DFT results

## tetragonal ordered Mg0.75Zn0.25O [P4/nmm], -2.25% biaxial strain in the (001) plane
GGA-PBEsol results
remark: without LO-TO splitting
top zone-centre optical mode: 638 cm⁻¹

## tetragonal SrAgO2 [P4/mmm]
SCAN results
ΔEf: -1.7 eV/atom

## CuHf3N4 [Pm-3m]
BEEF-vdW results
electronic density of states near the Fermi level (within about 0.2 eV): 0.300 states/eV per atom
Hill shear modulus: 138.7 GPa
E_Hill: 350.7 GPa
c11: 468.6 GPa
c12: 137.6 GPa
c44: 123.2 GPa

## hexagonal Cs3BO3 [P6_3/m]
GGA-PBEsol results
me*: 0.75 m_e

## monoclinic ordered Sn0.25Ge0.75Se0.75Te0.25 [Pm], -1.6% biaxial strain in the (001) plane
r²SCAN+rVV10 results
unit-cell edge length a: 4.651 angstrom
b lattice parameter: 3.884 angstrom
unit-cell parameter c: 11.21 angstrom
D_calc: 5.748 g cm⁻³
average nearest-neighbor distance: 2.619 angstrom
minimum first-shell distance around Ge: 2.544 angstrom

## C3S2 [Cmce]
DFT-LDA results
remark: doubtful: it relaxed to a cell whose proportions differ from the given one's by over 8%
lowest q = 0 optical phonon frequency ν_opt (minus sign if imaginary): 34.52 cm⁻¹

## tetragonal Zr3BC3 [P4/mmm]
GGA-PBEsol results
lowest q = 0 optical phonon frequency ν_opt (minus sign if imaginary): 136.8 cm⁻¹
ab-plane electron-phonon resistivity at 300 K: 24.59 μΩ·cm
phonon contribution to the c-axis resistivity at 300 K: 42.22 μΩ·cm
electron-phonon mass enhancement parameter λ: 0.467
300 K electron mean free path: 8.509 nm

## hexagonal KClF2 [P6_3/mmc]
r2SCAN meta-GGA results
remark: without LO-TO splitting
top zone-centre optical mode: 584 cm⁻¹

## cubic MnFeGa2 [Fm-3m], on the lattice of MnFeAl2
GGA-PBEsol results
remark: without LO-TO splitting
top zone-centre optical mode: 266 cm⁻¹

## CdRhF6 [R-3]
PBEsol+SOC results
electronic density of states near the Fermi level (within about 0.2 eV): 0.778 states/eV per atom
maximum atom-resolved spin moment: 0.621 μ_B
largest absolute orbital contribution to an atom's magnetic moment: 0.220 μ_B

## tetragonal La2Ag [I4/mmm]
BLYP results
remark: doubtful
electronic density of states near the Fermi level (within about 0.2 eV): 1.582 states/eV per atom

## orthorhombic TiB [Cmcm]
r2SCAN meta-GGA results
electron-phonon mass enhancement parameter λ: 0.298
300 K electron mean free path: 7.292 nm

## trigonal TlMgAlCl6 [P312]
PET-OMat-S (machine-learned potential) results
bulk elastic modulus: 20 GPa

## tetragonal W4VRu [P4/mmm]
HSE06 hybrid DFT results
computed energy gap: 0.0 eV

## trigonal CaInGe [P3m1]
RPA@r²SCAN results
ΔEf: -0.4 eV/atom

## monoclinic CdHg5Se2Te4 [Cm]
Stillinger-Weber (force field) results
Hill shear modulus: 16.70 GPa
E_Hill: 44.61 GPa
VRH Poisson's ratio: 0.336
longitudinal wave speed cL in a polycrystal: 2.947 km s⁻¹
speed of sound (shear waves, polycrystal): 1.465 km s⁻¹
Debye temperature from elastic constants: 154.6 K

## RuAl2 [I4/mmm], -2.25% uniaxial strain along [110], other dimensions held
MACE-MPA-0 (machine-learned potential) results
strain-induced change in total energy: 7.662 meV/atom
uniaxial normal stress (compression negative): -8.216 GPa

## tetragonal PbZn3O4 [P-4m2]
vdW-DF2 results
remark: without LO-TO splitting
top zone-centre optical mode: 451 cm⁻¹

## hexagonal IrGa [P6_3/mmc]
r2SCAN meta-GGA results
remark: doubtful: two programs disagree under PBEsol
D_calc: 13.66 g cm⁻³

## tetragonal Ga3P2Sb [I-4m2], +1.6% biaxial strain in the (001) plane
r2SCAN meta-GGA results
remark: doubtful: the differences between the cells may be largely numerical noise or rounding
lowest q = 0 optical phonon frequency ν_opt (minus sign if imaginary): 64.97 cm⁻¹

## orthorhombic ordered Hg0.75Zn0.25Se [Amm2], at 2 GPa
PET-OMat-S (machine-learned potential) results
volume: 28 Å³ per atom

## reidite (ZrSiO4) [I4_1/a], +1.6% biaxial strain in the (001) plane
GGA-PBEsol results
strain-induced change in total energy: 7.412 meV/atom
average in-plane stress (tensile positive): 7.445 GPa

## triclinic Mg2Zn3CdS2Se4 [P1], -1.5% biaxial strain in the (100) plane
DD-RSH-CAM results
computed energy gap: 3.5 eV

## tetragonal CsRbOsO4 [I-4]
HISS+SOC results
computed energy gap: 3.3 eV

## Fe2NiTe3 [R-3c]
GGA-PBEsol results
remark: doubtful: the cell and its end members may not have kept one structure
mixing energy relative to FeTe and NiTe in the P63/mmc structure: 10.22 meV/atom

## hexagonal Co3Si [P6_3/mmc], +1% biaxial strain in the (10-10) plane
GGA-PBEsol results
lowest q = 0 optical phonon frequency ν_opt (minus sign if imaginary): 49.39 cm⁻¹

## monoclinic InScY4Sb6 [Cm]
r2SCAN meta-GGA results
average of the 4 shortest interatomic distances from the Sc site: 2.902 angstrom

## monoclinic Be2Si2BiSb3 [C2]
GGA-PBEsol results
Hill shear modulus: 38.88 GPa
E_Hill: 95.76 GPa
highest zone-center phonon frequency of the computed cell: 503.3 cm⁻¹
mixing energy relative to BeSiSb2 and BeSiBi2 in the I-42d structure: 1.134 meV/atom
VRH Poisson's ratio: 0.231
longitudinal wave speed cL in a polycrystal: 4.523 km s⁻¹

## tetragonal TiCu4 [I4/m]
PET-MAD-S 1.6 (machine-learned potential) results
c44: 96.23 GPa
VRH Poisson's ratio: 0.312
longitudinal wave speed cL in a polycrystal: 5.313 km s⁻¹
speed of sound (shear waves, polycrystal): 2.776 km s⁻¹
Debye temperature from elastic constants: 400.5 K

## Ga2AlBSb4 [P3m1], -2% biaxial strain in the (0001) plane
HSE06 hybrid DFT results
electronic density of states near the Fermi level (within about 0.2 eV): 0.017 states/eV per atom
strain-induced change in total energy: 9.306 meV/atom
average in-plane stress (tensile positive): -2.940 GPa

## cubic ZrWV2 [Fm-3m]
DFT-LDA results
electronic density of states near the Fermi level (within about 0.2 eV): 1.608 states/eV per atom
average electron speed at the Fermi level: 3.987 10⁵ m/s

## orthorhombic CuAl [Pmmn]
GGA-PBEsol results
computed energy gap: 0.0 eV
expt.: CuAl (body-centered orthorhombic): band gap = 0 eV (metallic, no gap)